Simulation summary

Zr2CoNi3Ge3 [Amm2], biaxially strained by +1% in the (001) plane by PET-OMat-S (machine-learned potential) => cell volume per atom 14.6 Å³/atom